DFT results

Q: What does HSE06 give for the RhPd<sub>8</sub>(110) surface (I4/mmm) (thickness t = 5.8 Å)?
A: The work function is 5.08 eV.